Calculated properties

Q: What does r²SCAN give for an O atom (bonded to 2 In and 1 Ga; 3.60 Å from the defect) at interstitial H (charge -1; as a hydroxyl; nearest metals In at 2.6 Å, Ga at 2.6 Å, In at 2.6 Å, Ga at 2.9 Å and Ga at 3.3 Å) in amorphous In-Ga-Zn-O (In:Ga:Zn = 1:2:1) (remark: not checked against measurements; a learned potential made the glass; metals trap two of the electrons, and in HSE06 such forms are almost never as stable as charge +1; includes a lasting rearrangement of the glass; without the cell's charged background, about 0.2 eV higher per unit of positive charge; with the core hole its sign may differ)?
A: The O 1s XPS binding energy shift (initial-state approximation) referenced to the mean of all O sites in the defect-free film is -0.49 eV and the O 1s BE shift (initial state only, same atom, defective minus pristine) is 0.16 eV.